Simulation summary

As at the Bi position in Sr2Ca2SbBiO in I4mm (substituted fraction x = 1/5) was studied in HSE06 hybrid DFT, where its lattice constant a equals 4.786 Å, its cell parameter along the c axis equals 17.01 Å, its mean dopant–neighbour distance over the 9 closest atoms equals 3.293 Å and its change in average atomic volume equals -1.536 %.

Pt at the Ni position in MoNiCu2 in P4mm (substituted fraction x = 1/8) was studied in GGA-PBEsol, where its energy of substitution equals -0.4 eV.

a Sr2P(11-20) slab in R-3m (film thickness 6.7 Å) was studied in GGA-PBEsol, where its γ_surf equals 0.6 J/m2.

Within HSE06 hybrid DFT, a PdNiCu2(10-10) slab in R-3m (film thickness 6.7 Å) is found to have a calculated bandgap energy of 0.0 eV.

P at the N position (site 3 of 3) in Hf3Zr2TiN6 in P-3m1 (substituted fraction x = 1/24) was studied in HSE06 hybrid DFT, where its DOS within ~0.4 eV of E_F equals 0.271 states/eV per atom.

Within HSE06 hybrid DFT, N at the S position (site 4 of 4) in RbSbS2 in P-1 (substituted fraction x = 1/16) is found to have a lattice constant a of 6.684 Å, a cell length b of 6.652 Å, a cell parameter along the c axis of 12.02 Å, an average distance from the dopant atom to the nearest neighboring atom of 2.027 Å and a change in average atomic volume of -0.342 %.

Mo at the Ru position in YMnRuC2 in I-4m2 (substituted fraction x = 1/5) was studied in HSE06 hybrid DFT (remark: doubtful: it relaxed to a cell whose proportions differ from the given one's by over 8%), where its DOS within ~0.4 eV of E_F equals 0.228 states/eV per atom, its spin polarisation near the Fermi level equals -7.08 %, its net spin magnetisation per cell equals 12.88 Bohr magnetons and its largest atomic spin magnetic moment equals 3.081 Bohr magnetons.

Cl at the S position (site 1 of 3) in Pb5CdS3Se3 in Pmm2 (substituted fraction x = 1/6) was studied in r2SCAN meta-GGA, where its energy of substitution equals -0.1 eV.

Within SCAN+rVV10, a neutral missing Si atom in Ta3Si2 in P4/mbm (cell size N_atoms = 30) is found to have a DOS within ~0.4 eV of E_F of 0.428 states/eV per atom.

Within r2SCAN meta-GGA, Ga substituting for Bi in Bi2O2Te in I4/mmm (1 in 10) is found to have a DOS within ~0.4 eV of E_F of 0.039 states/eV per atom.

Within GGA-PBEsol, a Sr6ZnBi2(10-10) slab in P-62m (film thickness 15.3 Å) is found to have a work function of 2.5 eV.

B at the Al position (site 1 of 2) in InAl2As3 in Cc (substituted fraction x = 1/12) was studied in DFT-LDA (remark: doubtful: it includes the strain energy of another functional's geometry), where its energy of substitution equals 2.0 eV.

Within optB88-vdW, Mn at the W position in BaW2O6 in C2/m (substituted fraction x = 1/8) is found to have a net spin magnetisation per cell of 5 Bohr magnetons and a largest atomic spin magnetic moment of 4.364 Bohr magnetons.

The (010) surface of KCNSe in Pbcm (10.0 Å film) was studied in HSE06@PBE, where its calculated bandgap energy equals 4.6 eV.

Within GGA-PBEsol, a Fe5PtPd3Ni(110) slab in P4mm (film thickness 5.6 Å) is found to have a work function of 4.8 eV.

Within rev-vdW-DF2, Sc2PdCu in Fm-3m is found to have a DOS within ~0.4 eV of E_F of 0.763 states/eV per atom.

Mn2Hf3S8 in C2/m was studied in GGA-PBEsol (remark: doubtful: two programs disagree under PBEsol), where its V/N equals 20 Å³ per atom.

Within HSE06 hybrid DFT, the (11-20) surface of CdZn2STe2 in P3m1 (8.5 Å film) is found to have a calculated bandgap energy of 2.5 eV.

A neutral missing Ag atom in Ca2RhAgN in P4/mmm (cell size N_atoms = 30) was studied in GGA-PBEsol, where its DOS within ~0.4 eV of E_F equals 0.399 states/eV per atom.

Cl substituting for O (next to 6 Ba) in Ba3NiO4 in R-3c (1 in 16) was studied in r2SCAN meta-GGA, where its lattice constant a equals 7.944 Å, its cell parameter along the c axis equals 16.68 Å, its mean dopant–neighbour distance over the 6 closest atoms equals 3.000 Å and its change in average atomic volume equals 3.077 %.

a TaVGe(100) slab in P4/nmm (film thickness 7.1 Å) was studied in PET-OMat-S (machine-learned potential), where its γ_surf equals 2.3 J/m2.

Zr4Zn2In5 in P2/m was studied in PET-OMat-S (machine-learned potential), where its bulk modulus B equals 86 GPa.

Within r2SCAN meta-GGA, Cu2InAlTe4 in I-4 is found to have a directionally averaged hole effective mass (harmonic mean) of 0.227 mₑ.

Within GGA-PBEsol, Se at the N position in Co3N in P6_322 (substituted fraction x = 1/6) is found to have an energy of substitution of 3.4 eV.